DFT results

optB88-vdW predicts that the (101) surface of Sc₅Ru₄In in P4/mmm, tetragonal (9.4 Å thick film) has a calculated band gap of 0.00 eV. DFT (PBEsol) predicts that Ca₂ScIn₃O₈ in Cm, monoclinic has a volume of 12.4 Å³/atom.